DFT results

formula	symmetry	method	calculated least direct gap by G0W0 with spin-orbit coupling [eV]	calculated excess of the least direct gap over the band gap by G0W0 with spin-orbit coupling [eV]
orthorhombic lanthanum indate	-	G₀W₀@r²SCAN (with r²SCAN's spin-orbit coupling added)	4.69	0.00
Cd4SiSe6	Cc	G₀W₀@r²SCAN (with r²SCAN's spin-orbit coupling added)	2.05	0.00